Calculated properties

r2SCAN ΔSCF on r2SCAN+rVV10 geometries gives an O atom (bonded to H and C) of intact adsorbed acetylacetone (enol) on unterminated 4H-SiC(11-20) surface (0.93 nm⁻² coverage) (remark: at best metastable, as a reacted form is lower) an O 1s core ionization energy (relative to the vacuum level of the surface with no adsorbate, calibrated using one experimental peak) of 536.93 eV.
HISS predicts that a Ge dangling bond (backed by three Ge) near the interface of Al2O3 on Ge(001) (0.6 Å into the Ge from interface 2, the lower (001) face of Ge against Al2O3, total charge -1, reaction: Ge-H + H in a bond of the channel → bare Ge + H2) (remark: one path at one site in one model; the bonds that change differ from those named; the products have a lower arrangement; not checked against measurements) has an activation energy for the reverse reaction, E_a,r of 1.26 eV and a reaction energy (negative = exothermic) of -0.42 eV.
r2SCAN+rVV10 predicts that a Cl atom (bonded to Hf, and to Hf of the surface; accepting an H bond from O) of intact adsorbed HfCl4 on hydroxylated (001) face of monoclinic-phase HfO₂ bearing 7.6 bridging OH groups per square nanometer (0.95 nm⁻² coverage) (remark: partly dissociated, with a bond stretched by over 18%) has a chlorine–hafnium bond length of 2.50 Å, a Cl–Hf(surf) bond length of 2.66 Å, a H-to-acceptor distance in the hydrogen bond received from oxygen of 2.45 Å and a vertical position with respect to the top non-H surface atom prior to adsorption of 1.3 Å.
PBEsol ΔSCF on HSE06 geometries predicts that a Si atom (bonded to 5 O at 1.66 to 1.80 Å; 2.6 Å from the defect's centre; 0.5 Å into the amorphous SiO2 from the interface) at an O vacancy (charge +2; 2.0 Å into the amorphous SiO2 from the interface) in a stack of monoclinic HfO2(001) on amorphous SiO2 (remark: atoms' shifts narrowly missed their lab check; one small model of the interface; atoms move off their sites; the frozen core made Si's shifts 12% too large in test molecules) has a core-level shift (CLS) of Si 2p from its mean binding energy inside the pristine (defect-free) amorphous SiO₂ of -0.05 eV, an initial-state (IS) core-level shift ΔE_IS of Si 2p, with the mean binding energy inside the defect-free amorphous SiO₂ taken as zero of 0.64 eV and a final-state contribution to the Si 2p core-level shift relative to the mean line inside defect-free amorphous SiO₂ of -0.69 eV.